PBEsol run on (100)-oriented tetragonal NbSr₂O₄ surface [I4/mmm], 8.0 Å film finished: workfunction = 1.96 eV
PBEsol run on Bi₂GaIn₆, (001)-cut slab, about 8 Å thick (on the ordered crystal's own axes), with Sn for the outermost In finished: workfunction = 3.91 eV
PBEsol run on (010)-oriented orthorhombic IrY₂Si surface [Amm2], 10.3 Å film finished: workfunction = 3.66 eV
HSEsol run on (112̄0)-oriented rhombohedral Sn₂In₂AuSb surface [R3̄m], 10.8 Å film finished: workfunction = 4.28 eV
GAM run on (112̄0)-oriented hexagonal SnZnBa surface [P6₃/mmc], 7.0 Å film finished: workfunction = 3.33 eV
LDA run on monoclinic TaZr₂Se₆ [C2/m], 2D slab, 1 layer finished: workfunction = 5.25 eV
r2SCAN run on AlZn₂Pd₆La₃, (101̄0)-cut slab, about 10 Å thick (on the ordered crystal's own axes), with Sc for the outermost La (remark: doubtful: the cells may differ in a second way, such as a distortion that only some of them made, so their differences needn't come from the stated change) finished: workfunction = 4.11 eV
r2SCAN run on (001)-oriented orthorhombic La₃PAs₂ surface [Immm], 19.3 Å film finished: workfunction = 3.46 eV
HSEsol run on Al₂Ir₆B, (111)-cut slab, about 9 Å thick (on the ordered crystal's own axes) finished: workfunction = 5.42 eV
HSE06 run on FeCoPt4Ni2 [I4/mmm], (100) surface, 9.5 Å film (remark: doubtful) finished: workfunction = 4.71 eV
r2SCAN run on (101)-oriented tetragonal AuPd₄Ca₅ surface [P4/mmm], 13.7 Å film finished: workfunction = 3.35 eV
r2SCAN run on (100)-oriented monoclinic CuFeZr₃ surface [C2/m], 11.8 Å film finished: workfunction = 2.85 eV
PBEsol run on (100)-oriented paramontroseite VO₂ surface, 18.5 Å film finished: workfunction = 5.68 eV; vs experimental value: VO2 (P21/c): work function 4.81 eV
PBEsol run on (110)-oriented cubic FeWV₂ surface [Fm3̄m], 8.3 Å film finished: workfunction = 4.81 eV
r2SCAN+rVV10 run on (001)-oriented orthorhombic NiHf₃Ge₂ surface [Pnma], 10.2 Å film finished: workfunction = 4.32 eV
r2SCAN run on (001)-oriented tetragonal TaMgGe surface [P4/nmm], 14.0 Å film finished: workfunction = 3.93 eV